Formula & Symmetry & Theory & Result & experiment \\
\hline
RhPtBi$_3$Sb & C2/m & r2SCAN & G-modulus 14 GPa; E 38 GPa & - \\
calcium ferrite (CaFe$_2$O$_4$) & - & r2SCAN & crystal density 4.84 g/cc; E$_{hull}$ (compound itself excluded from the hull) 19 meV/atom; cohesive energy 5.39 eV atom⁻¹ & density = 4.81 g/cm³ \\
CaMn(CO$_3$)$_2$ & P2$_1$/c & r2SCAN+U & total magnetic moment per atom 0.0 μ_B/atom & - \\
Rb$_2$Ge$_3$O$_7$ & R$\bar{3}$ & HSE06 & computed min. direct gap 4.88 eV; crystal density 5.01 g/cc & - \\
cubic Na$_3$SbSe$_4$ & I$\bar{4}$3m & PBE & total magnetic moment per atom 0.0 μ_B/atom & - \\
MgCoGa2 & Pnma & r2SCAN & atomic volume 15 Å^3/atom & - \\
HgBrF & Pnma & r2SCAN & crystal density 6.68 g/cc; E$_{hull}$ (compound itself excluded from the hull) 13 meV/atom; cohesive energy 1.95 eV atom⁻¹ & - \\
Fe$_2$O(PO$_4$) & I4$_1$md & r2SCAN & crystal density 4.14 g/cc; cohesive energy 5.37 eV atom⁻¹ & Fe2O(PO4) (α, Pnma): density = 4.039 g/cm³ (single crystal) \\
LuFe$_3$B$_2$ & P6/mmm & r2SCAN & K$_0$ 191 GPa & - \\
LiRuSn4 & I4/mcm & rev-vdW-DF2 & crystal density 7.75 g/cc; E$_{hull}$ (compound itself excluded from the hull) -33 meV/atom; electronic density of states at the Fermi level N(E$_F$) 0.45 per eV per atom & - \\
MgS$_2$O$_7$ & P$\bar{1}$ & PBE & ΔH$_f$ -1.6 eV atom⁻¹ & - \\
Cs$_2$PtICl$_3$ & Amm2 & HSE06 & total magnetic moment per atom 0.0 μ_B/atom & - \\